Simulation summary

With r2SCAN, we obtain for IrPt2Ag (R-3m, no. 166) a mean Bader basin volume (Ir) of 14.7 Å³, a mean Bader basin volume (Pt) of 16.0 Å³ and a mean Bader basin volume (Ag) of 14.8 Å³.